Calculated properties

Calculations on the recoil ejection of O from the surface of rearranged form of bare monoclinic HfO2(001) (kick along the outward normal to the O atom, which has 2 O-Hf bonds to the surface and is outermost, 1.06 nm² cell at 0 K) with r²SCAN molecular dynamics (remark: not checked against measurements; from the kinematics of one elastic head-on hit from behind, so not a sputtering threshold) yield a minimum He projectile energy E_min for the threshold recoil of 15.9 eV, a minimum Ne projectile energy E_min for the threshold recoil of 10.3 eV, a minimum Ar projectile energy E_min for the threshold recoil of 12.4 eV, a minimum Kr projectile energy E_min for the threshold recoil of 18.9 eV, a minimum Xe projectile energy E_min for the threshold recoil of 26.2 eV and a min. e-beam energy for threshold recoil of 69.3 keV.

With r²SCAN+rVV10, we obtain for the NH3 adsorption complex on OH-covered amorphous InGaZnO4, with 6.9 OH groups/nm² (coverage 0.86 per nm², intact) (remark: not checked against measurements; one small patch, and a learned potential made the glass; the surface is metastable, as it has a lower form) an E_ads (negative for stable adsorption) of -1.03 eV.

Calculations on wurtzite AlN alloyed with Mg and Ge at 4.17% and 4.17% of the cation sites, respectively (stress-free, one quasi-random Al44Mg2Ge2N48 cell, single domain) with r²SCAN+rVV10 (remark: not checked against measurements) yield an elastic constant C11 of 397 GPa, an elastic constant C12 of 138 GPa, an elastic constant C13 of 105 GPa, an elastic constant C33 of 375 GPa and an elastic constant C44 of 119 GPa.

Calculations on the W(100) slab with a single Ru-for-W substitution at 1.5 Å depth with r²SCAN+rVV10 on rescaled rev-vdW-DF2 geometries (remark: the same calculation in rev-vdW-DF2 missed its lab check on pure metals) yield an E_f(Ru_W) with respect to solid Ru and W of 0.65 eV and a segregation energy relative to the equivalent site 4.6 Å below the surface (negative if this site is favored) of 0.03 eV.

With r²SCAN+rVV10, we obtain for Te-substituted α-PbO2-type TiO2 (1 Te_Ti per 16 f.u.) (stress-free) (remark: this method missed its lab check; these methods wrongly put other TiO2 phases below rutile; the α-PbO2-type cell's phonons weren't tested) a relative energy (rutile = 0) of -26.7 meV per formula unit.

With HSE06, we obtain for an O dangling bond (backed by one Si) near the interface of SiO2 on the polar faces of 4H-SiC (3.3 Å into the amorphous SiO2 from interface 1, the Si face, (0001), of 4H-SiC against SiO2) (remark: one site in one model; this method missed its lab check) a defect level (0/-1) above EV of 4H-SiC of 1.09 eV, an EC − E(0/-1) for 4H-SiC of 2.04 eV, a (0/-1) charge transition level above the VBM of amorphous SiO2 of 3.40 eV and a CTL (0/-1) depth below the a-SiO2 CBM of 4.08 eV.

With RPBE + defect scattering theory, we obtain for Mo on Al's site in Al5Mo (R-3c) (the 12c Al site) (remark: not checked against measurements) a direction-averaged residual resistivity per atomic percent in the dilute limit of 53.3 μΩ cm per at.%.

Calculations on CH2OH(ads) on Ru(0001) with an initial EtCp coverage of 1.9 per nm² (1.59 nm² cell) with RPBE//rev-vdW-DF2 (remark: the same calculation in rev-vdW-DF2 missed its lab check on clean surfaces; the clean surface's cell may differ in width) yield a change in adsorbate binding energy from the clean surface (positive = weakened, negative = strengthened) of 0.36 eV.

With r²SCAN with HSE06 band edges, we obtain for interstitial Cu in HfZrO4 (P-1) (an ordered alloy) (remark: a lower state may be missing) a zero-phonon line for electron capture in charge state +2 of 3.06 eV, a relaxation energy for electron capture in charge state +2 of 1.35 eV, an average vibrational quantum for electron capture by a centre of charge +2 of 54 meV, a classical energy barrier to non-radiative electron capture by the defect in charge state +2 of 0.55 eV and a spectral width of the emission at room temperature (e⁻ capture, initial q = +2) of 0.72 eV.

Calculations on a free pair of neutral nickel and barium atoms (lowest electronic state found, head-on collision, by centre-of-mass energy) with scalar-relativistic ωB97M-V (remark: not checked against measurements) yield a distance of closest approach at 1 eV of 1.829 angstrom, a distance of closest approach at 3 eV of 1.719 angstrom, a distance of closest approach at 10 eV of 1.536 angstrom, a distance of closest approach at 30 eV of 1.327 angstrom, a distance of closest approach at 100 eV of 1.080 angstrom and a distance of closest approach at 300 eV of 0.864 angstrom.

Calculations on anatase TiO2(001) bearing 4.7 terminal OH groups per nm², after uptake of 6.2 HCl per nm² (1.28 nm² cell) with rev-vdW-DF2//r²SCAN+rVV10 yield a surface-modification-induced change in vacuum level relative to the electrostatic potential at the slab center of 0.19 eV.

With LAK on r²SCAN geometries, we obtain for an O atom (bonded to 4 In; 3.08 Å from the defect) at an O vacancy (charge 0; the missing O was bonded to 4 In; nearest metals In at 1.6 Å, In at 1.8 Å, In at 2.2 Å, In at 2.5 Å and In at 3.6 Å) in In2O3 in the amorphous state (remark: such values missed their lab check; a learned potential made the glass) a ¹⁷O QCC (C_Q) of -2.22 MHz.

With ωB97M-V//r²SCAN+rVV10, we obtain for adsorbed MoO2Cl2 on a bare β-Ga2O3 (010) surface (coverage 0.73 per nm², reacted: split into MoO2Cl (on Ga and O) and Cl (on Ga), 1 Mo-Cl bond opened) (remark: not checked against measurements; the surface is metastable, as it has a lower form; other products may be lower) an E_ads for reactive adsorption from the gas phase (negative if exothermic) of -4.24 eV.

With r²SCAN molecular dynamics, we obtain for the recoil ejection of F from the surface of Si0.5Ge0.5(100)-(2×1), with one H on each dimer atom, then modified (H replaced by F: 3.3 per nm²) (kick along the outward normal to the F atom, which has 1 F-Si bond to the surface and is outermost, 1.22 nm² cell at 0 K, one trajectory after a recoil of 6.813 eV) an elevation of F relative to its starting height at an elapsed time of 6.77 fs of 0.53 angstrom, an elevation of F relative to its starting height at an elapsed time of 14.89 fs of 1.06 angstrom, an elevation of F relative to its starting height at an elapsed time of 23.89 fs of 1.53 angstrom, an elevation of F relative to its starting height at an elapsed time of 35.89 fs of 2.03 angstrom, an elevation of F relative to its starting height at an elapsed time of 50.89 fs of 2.54 angstrom and an elevation of F relative to its starting height at an elapsed time of 67.39 fs of 3.03 angstrom.

With PBE0-D3(BJ)//ωB97X-D3(BJ), we obtain for the gas-phase reaction MoCl5 + SiH(OSiH3)3 → Mo(Si(OSiH3)3)Cl4 + HCl (second reactant: a molecular model of a hydride; surface modeled: silica) (remark: not checked against measurements; the new group bends back onto the metal, which a surface may not allow) a heat of reaction ΔH at 298 K of 19.0 kJ mol⁻¹.

With optB88-vdW//rev-vdW-DF2, we obtain for SiCl3OC(CH3)(CHC(CH3)(O)) adsorbed on Si-terminated IrSi(011) (axes b < a < c) (remark: the same calculation in rev-vdW-DF2 missed its lab check; a lower, chelated state may have been missed) an adsorption energy (negative values indicate binding) of -2.33 eV and a formation energy referenced to gas-phase CH4, H2O, SiH4, HCl and H2 of -0.05 eV.

Calculations on the band of the symmetric C-H stretch of CH3 bonded to N (2 modes per cell) at the reacting site after the step O-H* + SiMe3(NMe2) → O-SiMe2(NMe2)* + CH4 on amorphous SiO2 with 4.1 OH per nm² (1.5 nm² cell) with PBEsol (remark: not checked against measurements; one small patch, and a learned potential made the glass; the product may have lower forms; rough, from few k-points) yield an absolute IR intensity A per cell (E ∥ surface, both directions summed) of 38 km/mol.

With transition-state theory on rev-vdW-DF2//r²SCAN+rVV10, we obtain for the reaction OH* + pyrrole → NC4H4* + H2O on OH-terminated amorphous Al2O3 (7.2 OH nm⁻²) (1.11 nm² cell, gas at 10 Pa) (remark: this method missed its lab check on sticking probabilities; includes a surface proton's move; one patch of a glass that a learned potential made; other bonds change too; the slab has a lower form) a log10 of the net turnover frequency in s⁻¹ at 150 °C, neglecting competing reactions of -8.9, a log10 of the net turnover frequency in s⁻¹ at 250 °C, neglecting competing reactions of -6.6, a log10 of the net turnover frequency in s⁻¹ at 350 °C, neglecting competing reactions of -5.0 and a log10 of the net turnover frequency in s⁻¹ at 450 °C, neglecting competing reactions of -3.9.

With r²SCAN+rVV10, we obtain for H2O adsorbed on a full inhibitor layer of acetic acid (bound by AcOH → C2H3O2* + ½ H2; 6.7 per nm²) on bare copper(111) (1.48 nm² cell) (remark: includes a rearrangement of the surface) a d(O_ads–Cu_surf), shortest of 2.11 angstrom, a d(H_ads–O_surf), shortest of 1.70 angstrom and a net Bader charge on the adsorbed molecule of 0.05 e.

With r²SCAN+rVV10, we obtain for wurtzite AlN with In on 8.33% of the cation sites, with the dopants filling adjacent basal planes in turn (stress-free, Al44In4N48 cell) a density (ρ) of 3.731 g/cm³, an effective polar phonon frequency perpendicular to the c axis of 651 cm^-1 and an effective polar-mode frequency along the c-axis of 609 cm^-1.

With ωB97M-V//ωB97X-D3(BJ), we obtain for the gas-phase dissociation GeMe2⁺ → GeMe + CH3⁺ (remark: not checked against measurements) a dissociation energy at 0 K of 4.63 eV.

Calculations on the Σ35 (513)[11-2] symmetric tilt grain boundary in rock-salt ZrN with r2SCAN yield a distance from the centre of the largest interstitial void to the nearest atomic nucleus of 2.26 angstrom.

Calculations on a Si atom (bonded to 2 N and 2 C) of intact adsorbed SiMe2(NMe2)2 on clean (111) surface of rhodium (coverage 1.01 per nm²) with RPBE ΔSCF on r²SCAN+rVV10 geometries (remark: not checked against measurements; the hole is probably overscreened in this small cell) yield a core-level Si 2p3/2 binding-energy shift (relative to Si bonded to 2 N and 2 C in gaseous SiMe2(NMe2)2, after adding the adsorbate-free surface's work function) of 0.91 eV.

With HSE06 on r²SCAN geometries, we obtain for a Zn atom (bonded to 5 O; 3.94 Å from the defect) at interstitial H (charge -1; as a hydroxyl; nearest metals Ga at 2.3 Å, Zn at 2.4 Å, Zn at 2.5 Å, Ga at 2.6 Å and In at 2.8 Å) in a-InGaZnO (In:Ga:Zn = 1:1:2) (remark: such values missed their lab check; a learned potential made the glass; metals trap two of the electrons, and in HSE06 such forms are almost never as stable as charge +1; includes a lasting rearrangement of the glass) a ⁶⁷Zn quadrupolar coupling constant C_Q of 17.9 MHz.

With detailed balance with unit sticking on rev-vdW-DF2, we obtain for AlHF2 adsorbed on the Mo (110) facet (remark: this method missed its lab check on binding energies; a bond is so stretched that an adsorbate may be little more than its pieces) a base-10 logarithm of the desorption rate constant in s⁻¹ at 200 °C of -8.9, a base-10 logarithm of the desorption rate constant in s⁻¹ at 300 °C of -4.5 and a base-10 logarithm of the desorption rate constant in s⁻¹ at 400 °C of -1.5.

Calculations on a free-standing h-BN monolayer with one N vacancy and one Br atom on its surface (the relaxed defect's two sides differ, and one is called the upper, where it lands from above) with r²SCAN+rVV10 (remark: within the noise) yield a 2nd highest harmonic vibrational frequency of the guest (sheet fixed) of 85 cm^-1 and a wavenumber of the guest's 3rd highest vibration in the harmonic approximation (sheet immobilized) of 73 cm^-1.

Calculations on interstitial W (W_i) in β-silicon carbide with r²SCAN with HSE06 band edges (remark: a lower state may be missing; spin-orbit coupling matters here, and is left out; less sure for a partly filled d or f shell) yield an ε(+1/+2) − Ev of 1.14 eV, an Ec − ε(+1/+2) of 1.09 eV, an ε(0/+1) − Ev of 1.94 eV and a donor ionization energy (0/+1) of 0.28 eV.

Calculations on a freestanding 0.41-nm-thick (100)-oriented thin film of elemental silver (Ag) (Fm-3m, cubic) (2 atomic layers, 300 K, current along [001]) with r2SCAN (remark: not checked against measurements) yield a ballistic electrical conductance per unit width with a rigid -0.2 eV shift of the Fermi level of 5.12 G₀/nm, a ballistic electrical conductance per unit width with a rigid -0.1 eV shift of the Fermi level of 5.23 G₀/nm, a ballistic electrical conductance per unit width with a rigid +0.1 eV shift of the Fermi level of 5.43 G₀/nm and a ballistic electrical conductance per unit width with a rigid +0.2 eV shift of the Fermi level of 5.52 G₀/nm.

With r²SCAN-D4/SMD//B3LYP-D4 with no outer waters, we obtain for the aqueous conversion of [Al(C6H8N3O2)(H2O)3]²⁺ (octahedral, singlet, ligand bound by 1 amine N, 1 carboxyl O and 1 ring N, protonated at ring N) to [Al(C6H9N3O2)(OH)(H2O)3]²⁺ (octahedral, singlet, ligand bound by 1 carboxyl O and 1 ring N, protonated at amine N and ring N) (balanced by liquid water; ligand, in any protonation state: L-histidinate) (remark: not checked against measurements) a standard-state Gibbs free energy change (25 °C) of 7.8 kJ mol⁻¹.

Calculations on a freestanding ZrO2 membrane with (001) faces and 6 cation layers, derived from the polar oIII polymorph (Pca2_1) (polar axis c, in-plane lattice relaxed, with areas as cut, bare, faces named by its polarization as cut) with r²SCAN+rVV10 (remark: not checked against measurements; the film left that phase as it relaxed, and what it became depends on the search) yield a mean d(M–O_2c) at the P⁻ surface of 1.99 angstrom, an average partial charge (Bader) of O with cation coordination number 2 at the negative polar surface of -1.24 e, a mean d(M–O_4c) at the P⁻ surface of 2.23 angstrom and an average partial charge (Bader) of O with cation coordination number 4 at the negative polar surface of -1.38 e.

With r²SCAN+rVV10 on r²SCAN geometries, we obtain for amorphous SiO2 with one added Sc atom (Fermi level at mid-gap) (remark: not checked against measurements; a learned potential made the glass) an energetically favoured charge state of 1 e.

Calculations on one lead atom on an unsupported, defect-free monolayer of 1H-WSe2 with RPBE on r²SCAN+rVV10 geometries (remark: not checked against measurements; assumes that the spin changes freely) yield a through-sheet diffusion barrier from where the atom lands of 6.76 eV.